Simulation summary

When Sr5B4TeO14 in P4/mnc is calculated with DFT (r2SCAN), the magnetic moment is 0.0 Bohr magnetons per atom.
We ran DFT (r2SCAN) on Zr6Cu16Al7 in Fm-3m and found that its formation energy from the elements is -0.4 eV atom⁻¹.